Computed values

RPBE predicts that Ta7MoSi16(311) (space group P222) has an E_ad of H using RPBE of -0.20 eV, an E_ad of N using RPBE of -0.75 eV and a RPBE adsorption energy difference E_ads(H) − E_ads(N) of 0.55 eV.
RPBE gives TaBe2(111) (space group Fd-3m) an E_ad of H using RPBE of -0.81 eV, an E_ad of N using RPBE of -2.02 eV and a RPBE adsorption energy difference E_ads(H) − E_ads(N) of 1.21 eV.
RPBE predicts that Ni2Cu49Ge6(0001) (space group R-3) has an E_ad of H using RPBE of -0.11 eV, an OH adsorption energy (RPBE) of 0.22 eV and a RPBE ΔΔE_ads (H − OH) of -0.33 eV.
RPBE predicts that Co3Ni2BeGe3(0001) (space group P63/mmc) has an E_ad of H using RPBE of -0.20 eV, an E_ad of S using RPBE of -1.04 eV and a RPBE adsorption energy difference E_ads(H) − E_ads(S) of 0.85 eV.